Calculated properties

Compound  Case  Functional  Shortest Mn-Cu distance from the solute [Å]  Bader charge of the Mn solute [e]  Hirshfeld magnetic moment of the Mn solute [μB]  Voronoi volume of the Mn solute [Å³]
manganese solute at the Σ7 CSL symmetric tilt boundary (321)[-111] in fcc copper  ground-state solute position, one solute per 0.96 nm² of boundary  r2SCAN  2.52  0.79  4.10  13.9